Calculated properties

Formula; Space group; System; Method; Remark; Result
PdCuSn₈; C222, No. 21; -; MACE-MPA-0 (machine-learned potential); without LO-TO splitting; maximum zone-center phonon frequency (no LO-TO splitting) 140 cm-1
Ga₂Al₅As₇; C2, No. 5; -3% biaxial strain in the (100) plane; PBEsol; -; "longest Ga–neighbour distance in the first coordination sphere 2.449 Å; out-of-plane strain ε⊥ for the (100) orientation 2.719 %"
Fe5Pd3Pt2; R-3m; on the lattice of Fe5Mn3Pt2; PBE; -; net magnetization 1.64 μB/atom
Pb4S3Se; C2/m; -; SevenNet-l3i5 (machine-learned potential); -; "VRH shear modulus G 23.79 GPa; E_VRH 61.69 GPa; Hill-averaged Poisson ratio 0.296; longitudinal sound speed in the polycrystalline material 3.314 km/s; transverse acoustic velocity vT in polycrystalline form 1.783 km/s; Debye temperature from elastic wave velocities 195.5 K"
K₃Cl₂Br; I4/mmm, No. 139; +3% uniaxial strain along [110]; HSE06@PBE; -; computed VBM–CBM gap 5.90 eV
EuPtCd; Pnma, No. 62; -; PBE+U; -; formation energy per atom -0.70 eV atom⁻¹
Hf₂ZrS₆; P3̄m1, No. 164; -0.75% uniaxial strain along [1-100]; r2SCAN+D3(BJ); -; "minimum optical phonon frequency ω_min at the Γ point (imaginary modes negative) 20.47 cm-1; direction-averaged optical dielectric constant 7.771; n_avg (long-wavelength limit, mean over directions) 2.788"
Pb₂ZrCrO₆; Pmm2, No. 25; -; PBE+U; -; "lattice parameter along the a axis 5.655 Å; lattice constant b 5.672 Å; unit cell dimension c 4.334 Å"
CuInSe2; P-4m2; at 2 GPa; vdW-DF2; -; minimum optical phonon frequency ω_min at the Γ point (imaginary modes negative) 45.59 cm-1
Y₂S₂Se; P3̄m1, No. 164; -; PBE+D3(BJ); -; formation energy per atom -1.65 eV atom⁻¹
MnFe3; Pm-3m; -; LDA; doubtful: it includes the strain energy of another functional's geometry; formation energy per atom 0.32 eV atom⁻¹
InGaAsBi; Pmm2, No. 25; -; PBE; -; formation energy per atom -0.08 eV atom⁻¹
Au2HgSn; P-6m2; -; MACE-MPA-0 (machine-learned potential); -; C44 14.81 GPa
Sc₂GaN₃; I4/mmm, No. 139; -3.6% uniaxial strain along [001], other dimensions held; PBEsol; -; minimum optical phonon frequency ω_min at the Γ point (imaginary modes negative) 43.89 cm-1
cubic NaTaO3; Pm-3m; at 16 GPa; r2SCAN+D3(BJ)-ATM+SOC; -; electron effective mass m* 0.40 mₑ
SnGeSSe; -; sheet, +2% biaxial strain in its plane; PW91; doubtful; ionisation energy 5.05 eV